WOF3 [Cmcm, orthorhombic], +2.4% (100) biaxial strain, out-of-plane dimension fixed by r2SCAN+rVV10 -> D(E) averaged from about 0.2 eV below to about 0.2 eV above EF 0.741 states/eV per atom, ΔE vs. the undeformed cell 18.49 meV per atom, mean in-plane stress (negative in compression) 9.394 GPa
VTiSiC3 [P3m1, trigonal], external pressure of 6 GPa by BEEF-vdW -> D(E) averaged from about 0.2 eV below to about 0.2 eV above EF 0.440 states/eV per atom
Fe-Au compound FeAu5 [Cmmm, orthorhombic], in the unit cell of PdAu5 by WC -> D(E) averaged from about 0.2 eV below to about 0.2 eV above EF 0.865 states/eV per atom, spin polarization near the Fermi level -67.18 %, maximum spin magnetic moment on a single atom 3.194 μB
hexagonal FeGe [P6/mmm, hexagonal], biaxial ε∥ = -3%, (10-10) plane by DFT-LDA -> D(E) averaged from about 0.2 eV below to about 0.2 eV above EF 0.893 states/eV per atom, spin polarization near the Fermi level -46.95 %, maximum spin magnetic moment on a single atom 1.568 μB [experimental value: unstrained FeGe (hexagonal, P6/mmm): ordered moment = 1.67 μB (for Fe, 4.2 K)]